Calculated properties

Crystal  Symmetry  System  Functional  Remark  (+/0) CTL above the VBM [eV]  (+/0) CTL below the CBM [eV]
tetragonal SrZnAsF  P4/nmm  substitutional lanthanum on the strontium site  r2SCAN with HSE06 band edges  further charges may be stable  1.49  0.01